Within r2SCAN+SOC, a (110)-oriented AgPtY2 surface (space group P4/mmm) (film thickness 7.4 Å) (remark: doubtful) is found to have a density of states within about 0.2 eV of the Fermi level of 0.654 states/eV per atom. Within rev-vdW-DF2, a 2D form of MoReS2Se2 (space group Pm) (N = 2 layers) is found to have a density of states within about 0.2 eV of the Fermi level of 0.478 states/eV per atom. The (001) surface of AgIn4 (space group I4/m) (9.8 Å film) was studied in DFT (r2SCAN), where its mean distance to the nearest neighbour equals 2.937 Å, its distance between the film's outermost nuclei equals 7.710 Å and its shortest distance between two atoms equals 2.898 Å. Within r2SCAN+D4, a neutral Cd-site vacancy (site 1 of 6) in Cd6S2Se5Zn (space group R3m) (relative to the pure elements, supercell of 42 atoms) (remark: doubtful: it includes the strain energy of another functional's geometry) is found to have a formation energy of 3.86 eV. Within HSE12, the (11-20) surface of Ni2Au3CuSn6 (space group P-31m) (7.2 Å film) is found to have a calculated band gap of 0.00 eV. A neutral Cr-site vacancy in AuCr4GaS8 (space group F-43m) (relative to the pure elements, supercell of 28 atoms) was studied in DFT (r2SCAN) (remark: not the ground state), where its formation energy equals 4.42 eV. A neutral Hf-site vacancy in HfNbRh6 (space group P4/mmm) (relative to the pure elements, supercell of 32 atoms) was studied in DFT (r2SCAN), where its formation energy equals 5.57 eV. A vanadium-for-Ti substitution (site 1 of 2) in TiAl3 (titanium trialuminide) (space group I4/mmm) (12.5% V doping) was studied in DFT (r2SCAN), where its lattice constant a equals 3.845 Å, its lattice constant c equals 33.45 Å, its mean distance from the doped site to its 12 nearest neighbours equals 2.775 Å and its change in volume per atom equals -0.902 %.